Q: What does r²SCAN+U give for Ba2FeOsO6 in No. 225?
A: The maximum local moment m_max is 3.96 μ_B, the magnetization is 0.00 T and the energetic preference for ferromagnetism over the lowest-lying alternative ordering is -118.4 meV per magnetic atom.

Q: What does r²SCANh give for NiAs-type baria in No. 194?
A: The calculated Eg (direct) is 3.68 eV, the D_calc is 6.23 g/cm^3 and the formation energy with respect to competing phases is 17 meV atom⁻¹.
In experiments on BaO (NaCl type, Fm-3m), the smallest direct gap is 3.98 eV (single crystal, 2 K, direct gap at X point). In experiments on BaO (cubic, Fm-3m), the density is 5.992 g/cm³ (single crystal, 298 K).

Q: What does r2SCAN give for CoHF3·H2O in P1?
A: The ΔHf is -1.6 eV/atom.

Q: What does GW (G0W0 from r²SCAN) give for IrSeI in No. 216 (start: r²SCAN)?
A: The calculated VBM–CBM gap is 1.8 eV.

Q: What does r²SCAN+D4 give for CHNCl4 in No. 2?
A: The total magnetic moment per atom is 0.0 μB/atom.

Task: estimate the r2SCAN result for LiLaMg2 in Fm-3m.
Answer: calculated VBM–CBM gap 0.0 eV

Task: estimate the r2SCAN result for GdPaPt2 in No. 59.
Answer: total magnetic moment per atom 0.0 μB/atom

Q: What does r2SCAN give for BaSi5PN9 in No. 1?
A: The D_calc is 3.85 g/cm^3, the formation energy with respect to competing phases is 60 meV atom⁻¹ and the cohesive energy is 5.70 eV/atom.